1. Ca2ThI6 (P-3m1): HSE06 calculated smallest direct gap 0.83 eV
2. LaO₆PbSb (P6₃22): DD-r2SCANH with spin-orbit coupling DD-r²SCANH direct–fundamental gap difference Eg,dir − Eg 0.23 eV